First-principles data

We ran binary-encounter-Bethe (BEB) theory on G0W0 levels//ωB97X-D3(BJ) on gaseous SiCl(OH) (name: chloro(hydroxo)silicon) (remark: not checked against measurements) and found that its electron-impact total ionization cross section (TICS) at 12 eV is 0.306 Å², its electron-impact total ionization cross section (TICS) at 15 eV is 1.39 Å², its electron-impact total ionization cross section (TICS) at 20 eV is 3.38 Å², its electron-impact total ionization cross section (TICS) at 30 eV is 6.06 Å², its electron-impact total ionization cross section (TICS) at 50 eV is 8.14 Å² and its electron-impact total ionization cross section (TICS) at 70 eV is 8.51 Å².

We ran binary-encounter-Bethe (BEB) theory on G0W0 levels//ωB97X-D3(BJ) on gaseous InF3(PMe3) (name: trifluoro(trimethylphosphine)indium) (remark: not checked against measurements) and found that its electron-impact total ionization cross section (TICS) at 12 eV is 0.0890 Å², its electron-impact total ionization cross section (TICS) at 15 eV is 1.16 Å², its electron-impact total ionization cross section (TICS) at 20 eV is 4.92 Å², its electron-impact total ionization cross section (TICS) at 30 eV is 11.2 Å², its electron-impact total ionization cross section (TICS) at 50 eV is 17.2 Å² and its electron-impact total ionization cross section (TICS) at 70 eV is 19.1 Å².

We ran binary-encounter-Bethe (BEB) theory on G0W0 levels//ωB97X-D3(BJ) on gaseous WCl4(OiPr)2 (name: tetrachlorodiisopropoxotungsten) (remark: not checked against measurements) and found that its electron-impact total ionization cross section (TICS) at 12 eV is 1.00 Å², its electron-impact total ionization cross section (TICS) at 15 eV is 5.27 Å², its electron-impact total ionization cross section (TICS) at 20 eV is 14.5 Å², its electron-impact total ionization cross section (TICS) at 30 eV is 27.3 Å², its electron-impact total ionization cross section (TICS) at 50 eV is 37.6 Å² and its electron-impact total ionization cross section (TICS) at 70 eV is 39.7 Å².

We ran binary-encounter-Bethe (BEB) theory on G0W0 levels//ωB97X-D3(BJ) on gaseous SnCl2I2 (name: dichlorodiiodotin) (remark: not checked against measurements) and found that its electron-impact total ionization cross section (TICS) at 12 eV is 1.06 Å², its electron-impact total ionization cross section (TICS) at 15 eV is 4.69 Å², its electron-impact total ionization cross section (TICS) at 20 eV is 10.2 Å², its electron-impact total ionization cross section (TICS) at 30 eV is 16.6 Å², its electron-impact total ionization cross section (TICS) at 50 eV is 20.6 Å² and its electron-impact total ionization cross section (TICS) at 70 eV is 20.6 Å².